First-principles data

Crystal; Space group; System; Method; Remark; Result
U3O8; Cmmm; (100) surface, 10.4 Å film; HSE12; -; net magnetization 0.18 Bohr magnetons per atom
orthorhombic InAl2As3 (100) surface; Cmc21; 12.3 Å slab; HSE12s; -; calculated Eg (direct) 2.424 eV
tetragonal LaCu2SnSb (110) surface; P4/nmm; 4.4 Å slab; MACE-MPA-0 (machine-learned potential); doubtful: the cells may differ in a second way, such as a distortion that only some of them made, so their differences needn't come from the stated change; surface energy γ 0.71 J m-2
ZrSnS4; C2/m; neutral O interstitial, 36-atom cell, from the pure elements; r²SCAN+D3(BJ)-ATM; -; defect formation energy -0.94 eV
Rb2ZnPo2; Ibam; -; r²SCAN; -; "unit-cell edge length a 7.713 Å; unit-cell parameter b 14.96 Å; unit-cell edge length c 7.268 Å"
monoclinic CuIrS2 (100) surface; C2/m; 5.8 Å slab; LDA; doubtful: the cells may differ in a second way, such as a distortion that only some of them made, so their differences needn't come from the stated change; conduction band minimum below the vacuum level 3.93 eV
rhombohedral ZnMn2SnO6; R3; -; HSE; -; "calculated electronic gap between occupied and empty levels 1.131 eV; largest atomic spin magnetic moment 4.447 μ_B"
orthorhombic SrYCuS3; Cmcm; As_S (5-fold site), substitution level 1/18; HSE; doubtful: it includes the strain energy of another functional's geometry; substitution energy E_sub 3.26 eV
monoclinic RbCuCl3; C2/c; neutral Li_i, simulation box of 40 atoms; HSE; -; "calculated largest Eg near the Fermi energy 2.572 eV; calculated electronic gap between occupied and empty levels 0.646 eV; net magnetic moment of the simulation cell (spin only) 7 μ_B; largest atomic spin magnetic moment 0.657 μ_B"
Pd2NiAu; R-3m; (10-10) surface, 5.6 Å film; HSE; -; electron work function 4.79 eV
MgHf2Ni4Al; P-3m1; -; SevenNet-l3i5 (machine-learned potential); -; heat of formation -0.48 eV/atom
rhombohedral Fe11RuSi2; R3m; dopants far apart; r²SCAN+rVV10; -; "average DOS within approximately ±0.4 eV of the Fermi level 0.612 states/eV per atom; spin polarization near the Fermi level -31.43 %; net magnetic moment of the simulation cell (spin only) 57.2 μ_B; largest atomic spin magnetic moment 2.758 μ_B"
tetragonal Mg2CdHgSe4; I-42m; Te_Se, substitution level 1/16; HSE; -; "calculated largest Eg near the Fermi energy 1.807 eV; calculated electronic gap between occupied and empty levels 1.807 eV"
Th3P4-type La3Te4; -; S_Te, substitution level 1/16; GGA-PBEsol; -; average DOS within approximately ±0.4 eV of the Fermi level 0.751 states/eV per atom
beta-Ti3Au; -; Ag_Ti, substitution level 1/24; SOGGA; doubtful: it includes the strain energy of another functional's geometry; substitution energy E_sub 1.12 eV
orthorhombic Ti6MoWSi8; Cmmm; -; GGA-PBEsol; -; heat of formation -0.48 eV/atom
hexagonal Na3Ca3Sb2Bi; P-62m; -; HSE; -; atomic volume 29.5 Å³ per atom
triclinic Ag3PtAu4Al8; P1; -; MS1; -; calculated VBM–CBM gap 0.00 eV
Sn6SiO8; I-4m2; Sc substituting for Sn, 1 in 12; r²SCAN; -; "unit-cell edge length a 7.255 Å; unit-cell edge length c 10.29 Å; average distance from the dopant site to its 2 nearest neighbors 1.944 Å; atomic volume change ΔΩ/Ω0 -2.563 %"
orthorhombic Zr2TiSiO8; Cmm2; neutral Va_Ti, 48-site supercell, all Δμ = 0 relative to the elemental phases; MACE-MPA-0+D3(BJ) (machine-learned potential); -; defect formation energy 13.44 eV
trigonal PbCo2F6; P-31m; neutral Co_i, simulation box of 27 atoms; r²SCAN; -; maximum atomic displacement in the host lattice 0.325 Å
tetragonal RuRhCoAl3; P4mm; Zn_Al (next to 4 Rh and 4 Ru), substitution level 1/12; PET-MAD-S 1.6 (machine-learned potential); -; substitution energy E_sub 1.50 eV
hexagonal TaRh3 (0001) surface; P63/mmc; 11.0 Å slab; optB88-vdW; -; electron work function 5.08 eV
trigonal Mg3IrCu2; P-3m1; neutral Va_Mg (next to 7 Cu, 1 Ir and 6 Mg), 48-site supercell, all Δμ = 0 relative to the elemental phases; GGA-PBEsol; -; defect formation energy 1.10 eV